{"compound": "two-atom system of uncharged K and Nb in free space", "system": "lowest-energy spin-unrestricted solution found", "method": "scalar-relativistic r2SCAN", "expectation value of S² (1.2 Å apart)": 6.01, "expectation value of S² (1.3 Å apart)": 6.02, "expectation value of S² (1.4 Å apart)": 6.02, "expectation value of S² (1.5 Å apart)": 6.02, "expectation value of S² (1.6 Å apart)": 6.03, "expectation value of S² (1.8 Å apart)": 6.05}
{"compound": "clean Cu(111) surface", "system": "reaction Hf(NMe2)4 → C8H23HfN4* + H* (by C-H scission; Hf(NMe2)4 = tetrakis(dimethylamido)hafnium) at a full inhibitor layer of HCOOH (bound by HCOOH → CHO2* + ½ H2; 6.7 per nm²), less one molecule per cell,, slab cell with a surface area of 1.48 nm²", "method": "rev-vdW-DF2//r2SCAN+rVV10", "remark": "not checked against measurements; an unconfirmed saddle; the inhibitors move aside, over an unknown barrier", "transition-state energy (relative to the separated reactants) [eV]": -1.02, "activation barrier (from the adsorbed state) [eV]": 0.34}
{"compound": "substitutional C on an O site near the amorphous Al2O3/amorphous InGaZnO4 interface", "system": "within non-crystalline InGaZnO4, 6.3 Å from interface no. 2", "method": "hybrid DFT (HSE06)", "remark": "one site in one model; shallow levels aren't counted; includes a wider rearrangement of the stack", "stable charge across the gap of amorphous InGaZnO4 [e]": 4}
{"compound": "gas-phase reaction Ta(NEt)(OiPr)3 → Ta(NEt)(OiPr)2 + OiPr", "method": "PBE0-D3(BJ)", "remark": "not checked against measurements", "bond dissociation enthalpy at 298 K [kJ/mol]": 470.1, "reaction entropy at 298 K and 1 bar [J/(mol K)]": 217}